First-principles data

dried amorphous SiO2, with strained, exposed Si and 1.4 free OH per nm², reaction O-H* + WF6 → O-WF5* + HF (first ligand exchange), A_cell = 1.45 nm² / HSE06-D3(BJ)//r2SCAN+rVV10 (remark: one patch of a glass that a learned potential made) / calculated pre-reaction bandgap of the thin slab with surface states included: 6.90 eV / vacuum-aligned highest occupied eigenvalue of the initial slab: -8.95 eV / E_LUMO − E_vac of the slab before reaction: -2.05 eV / calculated thin-slab band gap including surface states at the transition state: 3.99 eV / calculated band gap of the thin slab after the reaction step (surface states included, any gas-phase product removed): 4.31 eV / vacuum-referenced highest occupied level of the reacted slab once any volatile product has desorbed: -8.97 eV